Simulation summary

compound	symmetry	case	theory	remark	result
low-cristobalite SiO₂(101) (single-silanol coverage: 4.9 nm⁻²)	-	band of the symmetric C-H stretch of CH3 bonded to N (6 modes per cell) at the reacting site after the step B-O-H* + Hf(NMe2)4 → B-O-Hf(NMe2)3* + HNMe2 (earlier: BCl3 binds at O-H and loses Cl as HCl, then H2O replaces the grafted group's Cl with OH, releasing HCl (twice)), 1.6 nm² per periodic cell	r2SCAN+rVV10	the product may have lower forms	mean length of the stretching bonds 1.101 Å; Cartesian force constant between the bond's two atoms (along the bond) 27.4 eV/Å²
monoclinic HfO2	P21/c	La on Hf's site next to interstitial F, in its lowest form at each charge	DD-r2SCAN	not checked against measurements	lowest principal value of the elastic dipole (positive if it expands the crystal) (charge -2, Fermi level at the valence band top) 19.4 eV; middle principal value of the elastic dipole (positive if it expands the crystal) (charge -2, Fermi level at the valence band top) 23.2 eV; highest principal value of the elastic dipole (positive if it expands the crystal) (charge -2, Fermi level at the valence band top) 30.6 eV